DFT results

bare monoclinic HfO2(-111), surface Hf atom (bonded to 6 O, and to F of the adsorbate; 0.9 Å below the adsorbate-free surface's top heavy atom; one of 3 alike) beside reacted F2 (split into 2 × F (on Hf)), coverage 0.76 per nm² by r²SCAN+rVV10 (remark: other products may be lower) → shortest Hf-O bond distance 1.98 angstrom, largest bonded Hf–O distance 2.25 angstrom, r(Hf_surf–F_ads) 2.69 angstrom